Simulation summary

Crystal & Symmetry & Theory & Result \\
\hline
CsB3H8 & Cmcm & r²SCAN & electric field gradient (EFG) Vzz at cesium nuclei 0.96 ×10²¹ V/m²; η of the EFG at Cs 0.13; magnitude of CQ(Cs) 0.080 MHz; highest nuclear quadrupole resonance frequency of cesium 0.017 MHz \\
tetragonal Ba2HCl2F & P4/nmm, #129 & r²SCAN & electric field gradient (EFG) Vzz at hydrogen nuclei 0.00 ×10²¹ V/m²; electric field gradient (EFG) Vzz at fluorine nuclei 0.098 ×10²¹ V/m²; η of the EFG at F 0.00 \\